PET-OMat, by classical dynamics at 300 K gives monoclinic O4 Ru1 Zn1 (space group P2/c, No. 13) (temperature: 1200) a linear CTE at 300 K (MD, universal potential) of 13.8 ppm/K.
PET-MAD, by classical dynamics at 300 K predicts that tetragonal Ca1 Cu1 In5 (space group P4/mmm, No. 123) (temperature: 1200) has a linear CTE at 300 K (MD, universal potential) of 30.7 ppm/K.